Simulation summary

According to r2SCAN, the rearranged defect that replaces one Al with O in NiAl3 (space group Pnma) (remark: not checked against measurements) has a formation energy relative to that of interstitial O next to a vacancy of Al, vacancy on the 8d Al site of -0.54 eV.